Compound	Symmetry	Method	E_form [eV per atom]
Mn2Fe	Cmcm	r2SCAN	0.10
KInGa2I4	P2/m	r2SCAN+rVV10	-0.66
VWSe4	P-6m2	r2SCAN+rVV10	-0.73
Na2MgGaF7 weberite	-	r2SCAN	-3.24